formula & space group & theory & shear modulus [GPa] & Young's modulus [GPa] & Poisson ratio & density [g/cm³] & hydrostatic bulk modulus [GPa] & universal anisotropy index \\
\hline
InGaTeSe & P3m1 & r2SCAN+rVV10 & 14.8 & 37.4 & 0.26 & 5.43 & 23.0 & 2.1 \\
MgVZn6 & P4/mmm & r²SCAN & 43.7 & 112 & 0.28 & 6.54 & 86.3 & 1.7 \\
La$_2$Ru$_2$GeSi & #99 & r²SCAN & 38.6 & 98.2 & 0.27 & 7.34 & 62.7 & 2.6 \\
SrMg8Pd4 & I4/mmm & r²SCAN & 24.8 & 66.2 & 0.33 & 4.60 & 66.4 & 2.0 \\
Cd$_2$(C$_4$O$_4$)(OH)$_2$ & #61 & r2SCAN+rVV10 & 21.5 & 57.4 & 0.33 & 3.93 & 55.7 & 0.81 \\
Ca$_3$Cu$_4$Si$_4$ & #71 & r²SCAN & 53.9 & 134 & 0.24 & 4.27 & 85.5 & 0.08 \\
NbMnRuSn & #216 & r²SCAN & 50.4 & 138 & 0.37 & 9.43 & 173 & 2.6 \\
Ag$_2$AlS$_3$ & #44 & r²SCAN & 15.2 & 42.3 & 0.39 & 4.32 & 62.7 & 1.3 \\
Cs$_2$CoS$_2$ & #72 & r2SCAN+rVV10 & 6.8 & 18.7 & 0.38 & 4.21 & 25.4 & 13 \\
TiTa$_2$S$_4$ & #12 & r²SCAN & 64.0 & 161 & 0.26 & 7.30 & 110 & 0.40 \\
Er$_2$Al$_3$Si$_2$ & #12 & r²SCAN & 73.5 & 176 & 0.20 & 6.05 & 95.9 & 0.20 \\
hexagonal Ba3 Dy1 O9 Ru2 & P63/mmc & r²SCAN & 56.3 & 148 & 0.31 & 6.99 & 132 & 0.23 \\
ZnFeO$_3$ & #2 & r2SCAN+U & 54.8 & 148 & 0.35 & 5.58 & 164 & 1.6 \\
Fe4TeSe3 & Amm2 & r2SCAN+rVV10 & 18.3 & 44.6 & 0.22 & 5.50 & 23.1 & 1.5 \\
Mn$_6$GaSnC$_2$ & #123 & r²SCAN & 65.0 & 161 & 0.24 & 6.74 & 104 & 0.53 \\
Ca$_2$RuIr$_3$Ge$_4$ & #115 & r²SCAN & 41.4 & 113 & 0.37 & 9.67 & 144 & 0.12 \\
Y$_3$PtAl$_3$ & #12 & r²SCAN & 36.3 & 94.1 & 0.30 & 5.56 & 77.2 & 0.69 \\
Sr2NiPtAl4 & Amm2 & r²SCAN & 39.7 & 98.2 & 0.24 & 5.15 & 59.9 & 0.69 \\
Bi$_2$NiPdO$_6$ & #14 & r2SCAN+U & 59.4 & 151 & 0.27 & 9.20 & 110 & 0.31 \\
Mg$_4$RuIrSn$_2$ & #187 & r²SCAN & 41.0 & 108 & 0.31 & 6.77 & 92.0 & 0.38 \\
LaTiVO$_6$ & #143 & r²SCAN & 50.0 & 133 & 0.33 & 4.79 & 128 & 1.7 \\
BaGaAl$_3$ & #107 & r²SCAN & 40.8 & 98.4 & 0.20 & 4.16 & 55.4 & 0.04 \\
C4H13Na5O16P2 & C2/c & r2SCAN+rVV10 & 16.5 & 43.5 & 0.31 & 2.10 & 38.8 & 1.7 \\
Sr2CaMoO6 & Fm-3m & r²SCAN & 49.8 & 132 & 0.33 & 4.82 & 127 & 2.2 \\
AuAlSe$_2$ & #84 & r2SCAN+rVV10 & 8.8 & 22.9 & 0.29 & 5.77 & 17.3 & 1.7 \\
Zr$_3$TiIn$_2$ & #65 & r²SCAN & 42.3 & 111 & 0.31 & 7.09 & 99.0 & 2.3 \\
Y8SiSe4S3 & R-3m & r²SCAN & 51.3 & 128 & 0.25 & 5.18 & 84.4 & 1.1 \\
Co2Ti3W(PO4)6 & R3 & r2SCAN+U & 54.3 & 144 & 0.32 & 3.79 & 134 & 0.13 \\
CaCu$_3$Fe$_2$Sb$_2$O$_{12}$ & #201 & r2SCAN+U & 103 & 263 & 0.28 & 6.11 & 203 & 0.04 \\
Pd$_8$InP$_2$ & #12 & r²SCAN & 37.5 & 104 & 0.39 & 10.1 & 162 & 1.5 \\
Y2Ir2ZnAl & Ibam & r²SCAN & 36.3 & 98.8 & 0.36 & 9.38 & 119 & 0.36 \\
Ca$_2$CoNbO$_6$ & #14 & r2SCAN+U & 107 & 271 & 0.27 & 4.94 & 192 & 0.13 \\